When the band of the Ge-C stretch of CH3 bonded to Ge (mixed with the twist of GeH2 bonded to C and Si; 2 modes per cell) at the reacting site after the step GeH3CH3(g) → GeH2CH3* + H* (at the two atoms of one dimer (bare Si and bare Si)) on Si(001)-2×1 surface without adsorbates (2.4 nm² cell) is calculated with rev-vdW-DF2 (remark: the product may have lower forms), the mean length of the stretching bonds is 1.967 Å.
We ran optB88-vdW//rev-vdW-DF2 on the reaction Al(CH3)2Cl* → Al(CH3)2* + Cl* on Al/Ir-terminated IrAl(110) precovered with 2.9 PF3 per nm² (1.02 nm² cell) (remark: the same calculation in rev-vdW-DF2 missed its lab check on clean surfaces' barriers; a bond is so stretched that an adsorbate may be little more than its pieces; it may split as it lands; no saddle was found on the path) and found that its energy of the proposed path's top above the adsorbed reactant is 0.38 eV.
When a defect pair of Sc substituting for Hf and a Li interstitial in monoclinic hafnium oxide (P2₁/c, #14) (charge +1, spin 1/2, about C1 symmetry, nucleus: Sc with 7 O at 2.04 to 2.27 Å and 1 Li at 2.43 Å, part of the defect, 2.19 Å from the atom with the most spin) is calculated with HSE06 (remark: transition-metal guests' couplings missed their lab check), the principal ⁴⁵Sc hyperfine value (smallest in size) is -8.71 MHz, the principal ⁴⁵Sc hyperfine value (middle in size) is -10.1 MHz, the principal ⁴⁵Sc hyperfine value (largest in size) is -10.5 MHz and the core-polarization part of the isotropic ⁴⁵Sc hyperfine coupling is 1.57 MHz.
When a free-standing 1.91 nm thick (111) film of tantalum nitride (TaN) (Fm3̄m, #225) (15 atomic layers, both faces Ta-terminated, 300 K, current along [1-21]) is calculated with RPBE on rescaled r2SCAN geometries (remark: not checked against measurements), the ballistic conductance per width is 22.7 G₀/nm, the ballistic conductance per cross-sectional area is 0.916 ×10¹⁵ S/m², the ratio to the bulk's ballistic conductance per area is 0.564 and the ratio to the bulk's conductivity (at the same constant relaxation time) is 0.384.